Calculated properties

* NbReGe2Si2 (space group Cm): GGA-PBEsol formation energy per atom -0.3 eV per atom
* hexagonal Al1 Ga1 In2 O6 (space group P6̄m2): WC (remark: doubtful: it includes the strain energy of another functional's geometry) formation energy per atom -2.0 eV per atom
* hexagonal As1 Au1 Ba1 (space group P6₃/mmc): GGA-PBEsol formation energy per atom -0.9 eV per atom
* trigonal Co1 Cu1 (space group P3̄m1): LDA (remark: doubtful: it includes the strain energy of another functional's geometry) formation energy per atom 0.1 eV per atom
* trigonal C5 Ge1 Si5 Sn1 (space group P3): PET-OMat-S (machine-learned potential) formation energy per atom 0.1 eV per atom
* orthorhombic C4 Hf2 Nb1 Ta1 (space group Imma), Imma atomic arrangement with 62% mixed pairs: GGA-PBEsol formation energy per atom -0.9 eV per atom
* cubic As2 O7 Pb2 (space group Fd3̄m): SevenNet-0 (machine-learned potential) formation energy per atom -1.0 eV per atom
* SbTiO3 (space group P4mm): r²SCAN (remark: not the ground state; doubtful: it includes the strain energy of another functional's geometry) formation energy per atom -2.2 eV per atom
* cubic barium iron niobate (space group Fm3̄m): PBE+U formation energy per atom -2.9 eV per atom
* HfTa2O6 (space group P-3m1): GGA-PBE formation energy per atom -2.7 eV per atom
* Mo2AsP (space group P-6m2): r²SCAN formation energy per atom -0.5 eV per atom
* CoCuGe2 (space group Pmn21): GGA-PBEsol (remark: doubtful: it includes the strain energy of another functional's geometry) formation energy per atom -0.1 eV per atom
* rock-salt LaTe (space group Fm-3m): r²SCAN formation energy per atom -1.8 eV per atom [measured: formation enthalpy -279.2 kJ/mol (298 K, Knudsen effusion mass spectrometry)]
* rhombohedral In2 N1 S1 (space group R3̄m): PW91 formation energy per atom -0.1 eV per atom
* orthorhombic Co1 Ni1 O4 (space group Amm2): rev-vdW-DF2 formation energy per atom -0.8 eV per atom
* tetragonal titanium orthosilicate (space group P4̄2₁m): r2SCAN+D3(BJ)-ATM formation energy per atom -3.1 eV per atom